Computed values

amorphous hydrogenated silicon carbide (a-SiC:H) containing 42 at.% hydrogen (Si40C44H60 model), reaction Si-H + HCl → Si-Cl + H2 of one molecule with one Si-H bond, one 1.48 Å bond sampled as typical, leaving H initially bonded to 1 Si, attacked Si lying 1.48 Å from its H neighbour and 1.85, 1.87 and 1.89 Å from its three C neighbours / r²SCAN+rVV10 (remark: barely checked against measurements; the glass is a bond-switching model; probably about 0.2 eV too low, to judge by coupled cluster on molecules) / reaction barrier measured from the free molecule and the empty glass: 1.69 eV / activation energy relative to the molecule's lowest-energy state next to the bond: 1.64 eV
amorphous SiO2 with 4.1 OH per nm², surface O atom (bonded to H and Si, and to Mg of the adsorbate; 0.2 Å below the adsorbate-free surface's top heavy atom) beside the adsorbed product of the step O-H* + O-Mg(C5H5)* → (O)2Mg* + CpH (earlier: MgCp2 binds at O-H and loses Cp as CpH), coverage 0.69 per nm² / r²SCAN ΔSCF on r²SCAN+rVV10 geometries (remark: its lab check passed, but had no case like this; one small patch, and a learned potential made the glass; the surface is metastable, as it has a lower form; the product may have lower forms) / O 1s core-level binding energy (CLBE, from the surface's pre-adsorption vacuum level, aligned to one measured peak): 539.93 eV / XPS chemical shift of O 1s from the substrate component: 1.73 eV / O 1s initial-state shift vs. the substrate line: 1.19 eV / final-state component of the O 1s CLS (referenced to the substrate line): 0.54 eV
gaseous Ru(acac)(CO)2, name: (acetylacetonato)dicarbonylruthenium / binary-encounter-Bethe (BEB) theory on Hartree-Fock orbitals with an ωB97M-V threshold (remark: not checked against measurements; Hartree-Fock's electronic state may differ from DFT's) / peak value of the total electron ionisation cross-section Q_ion: 23.5 Å² / energy of the electron-impact ionisation cross-section maximum: 87 eV
amorphous indium gallium zinc oxide (In:Ga:Zn = 5:1:3 in atomic ratio) with interstitial oxygen, at a site where it rests at charge 0 as a peroxide ion, with O bonded to Zn at 2.02 Å, Zn at 2.03 Å, In at 2.40 Å, and O bonded to In at 2.13 Å, In at 2.14 Å, Fermi level at the conduction band minimum, against ½O2 / HSE06 (remark: a learned potential made the glass; not checked against measurements, and a related check on crystals missed; one site in one model; includes a lasting rearrangement of the glass) / defect formation energy, q = -2: -0.55 eV
gaseous [Mo(OEt)4]2 / ωB97M-V//PBE0-D3(BJ) (remark: a ground state's spin is unsure) / ground-state spin multiplicity: 5
fcc metallic silver, point defect Mn(Ag) / r2SCAN (remark: the same calculation in PBEsol missed its lab check) / isotropic elastic dipole (positive for lattice expansion): -0.7 eV
gaseous SnMe3(CH2tBu) / PBE0-D3(BJ) / μ: 0.22 D / HOMO eigenvalue: -7.22 eV / calculated ΔE_HOMO-LUMO: 6.86 eV / zero-point correction: 674.9 kJ mol⁻¹ / entropy at 298 K and standard pressure: 519 J/(mol K) / harmonic wavenumber of the most intense infrared absorption: 778 cm⁻¹
bare Ru(0001) surface, reaction Hf(NMe2)4 → Hf(NMe2)3* + NMe2* (Hf(NMe2)4 = tetrakis(dimethylamido)hafnium) at a full inhibitor layer of 1-hexyne (bound by BuCCH → C6H9* + ½ H2; 6.3 per nm²), less one molecule per cell,, 10 Pa gas pressure, 1.57 nm² cell / transition-state theory on r²SCAN+rVV10 (remark: not checked against measurements; from a constrained structure, not a true saddle; the final products' energy is unknown; with estimated vibrations) / log10 of the site-normalized net reaction rate in s⁻¹ at 150 °C, with competing channels neglected: -68.7 / log10 of the site-normalized net reaction rate in s⁻¹ at 250 °C, with competing channels neglected: -56.8 / log10 of the site-normalized net reaction rate in s⁻¹ at 350 °C, with competing channels neglected: -48.8
the gas-phase dissociation SiCl3(OPh)⁻ → SiCl2(OPh) + Cl⁻ / ωB97M-V//ωB97X-D3(BJ) (remark: not checked against measurements) / E_diss at 0 K: 1.80 eV
clean Co(0001) vs. amorphous SiO2 with 4.1 OH/nm², initial uptake of tricarbonyl(trimethylenemethane)ruthenium after the inhibitor 3-hexyne (100 Pa; a layer with a one-molecule gap in each cell wherever it stays), precursor gas at 10 Pa / transition-state theory on optB88-vdW//r²SCAN+rVV10 (no better than guessing on published processes) (remark: r2SCAN+rVV10 missed its lab check on sticking probabilities; first steps on ideal surfaces, not a film's selectivity; one patch of a glass that a learned potential made; the reference surface relaxed to a lower form; the slab has a lower form; this approach missed its lab check on selectivity; uptake on Co(0001) is rough) / log10 of the uptake rate ratio of Co(0001) to SiO2 at 150 °C: 0.2
bare W(110) surface, MoOCl4 adsorbed on a full inhibitor layer of ethanol (bound by EtOH → C2H5O* + ½ H2; 6.7 per nm²), less one molecule per cell,, 1.48 nm² supercell / rev-vdW-DF2//r²SCAN+rVV10 (remark: not checked against measurements; the inhibitors move aside, over an unknown barrier; the reference layer relaxed to a lower form) / energy of molecular adsorption, with negative values meaning bound: -3.63 eV
shandite Ni3Pb2S2, cell and coordinates from the r²SCAN meta-GGA / r²SCAN + spin-orbit coupling + Boltzmann transport with a constant mean free path (remark: the same calculation in r2SCAN missed its lab check) / nH(295 K) from the magnitude of the mean Hall coefficient: 1.13 ×10²² cm⁻³ / 295 K Hall mobility per nm of MFP: 1.66 cm2/V·s
reaction Mo(CH2CHCH2)Cp(CO)2* → Mo(cyclo[CCHCHCHCH])(CH2CHCH2)(CO)2* + H* on Mo(110) precovered with 1.7 CH2CHCH2 per nm², surface cell area 1.75 nm² / rev-vdW-DF2 (remark: this method missed its lab check on clean surfaces' barriers) / saddle-point energy with respect to the gaseous reactant: -3.66 eV / TS energy shift, covered minus clean surface, gas-referenced: 0.56 eV
AlMe3 adsorbed on β-Si3N4(10-10) with 4.5 NH2 and 4.5 NH per nm², associative (non-dissociative) adsorption at 0.76 nm⁻² / HSE06-D3//r²SCAN+rVV10 (remark: not checked against measurements; counts from the monomer, though the vapour can be largely dimers) / electronic adsorption energy ΔE_ads, exothermic negative: -1.69 eV
SiH2Cl2 adsorbed on the fluorinated m-ZrO2(-111) surface with a surface F density of 18.0 nm⁻², associative (non-dissociative) adsorption at 0.75 nm⁻² / rev-vdW-DF2//r²SCAN+rVV10 (remark: not checked against measurements; the surface is metastable, as it has a lower form) / electronic adsorption energy ΔE_ads, exothermic negative: -0.36 eV
gaseous Fe(allyl)⁺, triplet, cation of: (allyl)iron / PBE0-D3(BJ)//ωB97X-D3(BJ) (remark: a ground state's spin is unsure) / relative electronic energy of the quintet state (triplet = 0): 0.02 eV
the gas-phase addition Ta((CH3)3CN)(N(CH3)2)3 + NH3 → Ta((CH3)3CNH)(N(CH3)2)3(NH2) / r²SCAN-D4//ωB97X-D3(BJ) (remark: not checked against measurements) / H(products) − H(reactants) at 298 K: -47.9 kJ mol⁻¹
FeCl2(10-14) surface, reaction Fe* + Cl* + Hacac(g) → Fe(acac)* + HCl(g) at a top Fe atom (originally bonded to 5 Cl), 1.50 nm² surface cell / RPBE//r²SCAN+rVV10 (remark: not checked against measurements; its electronic state is in doubt) / reaction energy of ligand uptake: 0.73 eV
a-InZnO (In:Zn = 1:1), O atom (bonded to 2 In and 2 Zn; 2.94 Å from the defect) at an O vacancy (charge 0; the missing O was bonded to 3 In; nearest metals In at 1.8 Å, In at 1.9 Å, In at 2.7 Å, Zn at 3.0 Å and Zn at 3.3 Å) / r2SCAN (remark: not checked against measurements; a learned potential made the glass; with the core hole its sign may differ) / O 1s binding energy shift in the initial-state approximation, relative to the O mean in the pristine film: -0.01 eV / change in the atom's initial-state O 1s binding energy on introducing the defect: 0.14 eV
S–Ta pair (neutral atoms, isolated), lowest electronic state found, relative to the separated-atom limit / scalar-relativistic r²SCAN (remark: not checked against measurements) / interatomic potential at 0.6 Å: 876.6 eV / interatomic potential at 0.7 Å: 515.7 eV / interatomic potential at 0.8 Å: 317.2 eV
gaseous Nb(iPr)Cl4 / PBE0-D3(BJ) / Nb-C bond distance, center to ligand: 2.159 Å / min. d(Nb-Cl) (central atom–ligand): 2.264 Å / longest Nb–Cl coordination distance at the Nb center: 2.324 Å / intrinsic atomic orbital (IAO) charge of the central Nb atom: 1.30 e / atoms-in-molecules (AIM) charge of the central Nb atom: 2.31 e
solid Ni(C12H28NP2Te)2 (C12H28NP2Te has SMILES CC(C)P(N=P([Te-])(C(C)C)C(C)C)C(C)C), molecular solid, space group: P-1, formula units per primitive cell: 1 / r²SCAN+rVV10//rev-vdW-DF2 (remark: the same calculation in rev-vdW-DF2 missed its lab check on differences between like compounds) / energy of sublimation in the static-lattice approximation: 205.2 kJ mol⁻¹ / ΔH_subl at T = 298 K: 201.8 kJ mol⁻¹
electron-capture-induced dissociation of vapor-phase B(OH) into OH and B⁻ / r²SCAN-D4//ωB97X-D3(BJ) (remark: not checked against measurements) / thermochemical threshold at 0 K: 6.06 eV
amorphous form of InGaZnO4, O atom (of a hydroxyl; neighbours Ga at 1.92 Å (which has 4 O), In at 2.22 Å (6 O); H at 0.975 Å; 0.97 Å from the defect) at interstitial H (charge -1; as a hydroxyl; nearest metals Ga at 2.4 Å, Zn at 2.7 Å, In at 2.7 Å, Ga at 2.9 Å and Ga at 3.0 Å) / r²SCAN ΔSCF (remark: a learned potential made the glass; metals trap two of the electrons, and in HSE06 such forms are almost never as stable as charge +1; includes a lasting rearrangement of the glass; without the cell's charged background, about 0.2 eV higher per unit of positive charge) / EB(O 1s) − ⟨EB(O 1s, defect-free film)⟩: 1.52 eV